First-principles data

At the PBEsol ΔSCF on r2SCAN+rVV10 geometries level, an N atom (in C4H10N; bonded to 2 C, and to Ge of the surface) of the adsorbed product of the step SiH2(NEt2)2 → SiH2(NEt2)* + NEt2* on bare Ge(100), with buckled dimers (p(2×2)) (coverage 0.78 per nm²) (remark: not checked against measurements; the product may have lower forms) shows a core-level N 1s binding-energy shift (relative to N bonded to 2 C and Si in gaseous SiH2(NEt2)2) of -1.13 eV.

According to r2SCAN+rVV10, the removal of one surface atom as ZrBr4(g) on Br-adsorbed ZrN(100) (θ = 7.2 Br/nm², initially adsorbate-free surface) (A = 0.84 nm² per surface cell) (remark: not checked against measurements; an upper bound) has a removal energy (at the easiest site found, with any ligands taken from the surface) of 5.03 eV.